When tetragonal Ir$_{3}$PtZr$_{2}$Si$_{4}$ in P-4m2, #115 is calculated with PBEsol, the calculated energy gap is 0.0 eV.

We ran HSE06 on thortveitite-type V$_{2}$Zn$_{2}$O$_{7}$ (-4.5% biaxial strain in (001), no Poisson relaxation) and found that its calculated smallest direct gap is 4.012 eV and its hole effective mass m$_{h}$* harmonically averaged over directions is 1.639 m0.

When trigonal IrRbSbO$_{6}$ in P312, #149 is calculated with MACE-MPA-0 (machine-learned potential), the formation energy per atom is -1.3 eV/atom.

When HgZn3S2Se2 in R3m is calculated with HSE06, the calculated smallest direct gap is 1.147 eV.

When rhombohedral Al$_{4}$InN$_{2}$As$_{3}$ in R3m, #160 is calculated with HSE06 (remark: doubtful: it includes the strain energy of another functional's geometry), the formation energy per atom is -0.3 eV/atom.

When triclinic C$_{5}$H$_{4}$N$_{2}$O$_{3}$Te$_{2}$ in P-1, #2 is calculated with M11, the calculated smallest direct gap is 7.245 eV.

When trigonal Pb$_{2}$Rb$_{2}$PAs in P3m1, #156 is calculated with PBEsol, the atomic volume is 34 Å³/atom.

When Pb2In2S3Po2 in P-3m1 is calculated with MS0, the electronic DOS in a window of about ±0.2 eV centered on the Fermi energy is 0.187 states/eV per atom.

We ran PET-MAD-S 1.6 (machine-learned potential) on SnAu2SbBi2 in Cm (remark: doubtful: it relaxed to a cell whose proportions differ from the given one's by over 8%) and found that its G$_{VRH}$ is 6.46 GPa, its aggregate Young's modulus Y (VRH) is 18.60 GPa, its Poisson's ratio (Voigt–Reuss–Hill average) is 0.440, its polycrystalline longitudinal elastic wave velocity v$_{l}$ is 2.406 km s⁻¹, its shear sound speed (polycrystalline) is 0.786 km s⁻¹ and its θ$_{D}$^el is 87.88 K.

When NaNCO in R-3 is calculated with r2SCAN+D3(BJ), the formation energy per atom is -0.3 eV/atom.

When monoclinic Mn$_{2}$SrBa$_{3}$O$_{6}$ in C2, #5 (at the lattice parameters of Ba$_{3}$SrCu$_{2}$O$_{6}$) is calculated with PBEsol+DMFT, the calculated energy gap is 0.6 eV.

When rhombohedral CuRbF$_{6}$ in R-3, #148 is calculated with MN15-L, the calculated energy gap is 1.7 eV.

When TiSi2O6 in C2 (+2.4% uniaxial strain along [010]) is calculated with HSE06, the calculated smallest direct gap is 6.092 eV.

We ran PET-OMat-S (machine-learned potential) on orthorhombic Al$_{6}$NiRhCo$_{4}$ in Imm2, #44 (+1% strain applied along the [001] axis) and found that its atomic volume is 12 Å³/atom.

We ran SevenNet-l3i5 (machine-learned potential) on orthorhombic Ga$_{6}$Co$_{5}$V in Immm, #71 (biaxially strained by +2% in the (010) plane) and found that its strain energy is 2.915 meV per atom and its average in-plane stress (tensile positive) is 2.021 GPa.

When PtCo3 in Pm-3m (on the lattice of PtCu3) is calculated with WC, the magnetic moment is 1.4 Bohr magnetons per atom.